Computed values

As on Si's site near the interface of SiO2 on the polar faces of 4H-SiC, 2.5 Å into the amorphous SiO2 from interface 2, the C face, (000-1), of 4H-SiC against SiO2, at a site bonded to 1 C + 3 O; DFT (r2SCAN) (remark: one site in one model; shallow levels aren't counted; its depth differs with its charge); stable charge with the Fermi level at the VBM of 4H-SiC 1 e; stable charge with the Fermi level at the CBM of 4H-SiC -1 e